| formula | case | functional | remark | ¹⁷O quadrupolar coupling constant C_Q [MHz] | electric field gradient asymmetry parameter |
|---|---|---|---|---|---|
| amorphous InGaZnO4 of low density (5.53 g/cm³) | O atom (of a hydroxyl; neighbours Zn at 2.09 Å (which has 4 O), Ga at 2.11 Å (5 O), In at 2.15 Å (5 O); H at 0.993 Å; 0.99 Å from the defect) at interstitial H (charge +1; as a hydroxyl; nearest metals Zn at 2.5 Å, In at 2.6 Å, Zn at 2.6 Å, Ga at 2.7 Å and Zn at 2.9 Å) | r²SCAN | such values missed their lab check; a learned potential made the glass; the structure isn't a minimum in HSE06; includes a lasting rearrangement of the glass; the sign means little, as η is near 1 | 4.53 | 0.81 |